## reaction CoCp(CO)2* → Co(cyclo[CCHCHCHCH])(CO)2* + H* on Co/Si-terminated CoSi(100) precovered with 1.9 (Cp) per nm², 1.56 nm² of surface per periodic cell
harmonic transition-state theory on rev-vdW-DF2 results
remark: this method missed its lab check on clean surfaces' barriers; may be too fast, as any rise to the separated fragments isn't counted
log10 of the reaction probability per collision from the gas (300 °C, if the layer doesn't block it): 0.0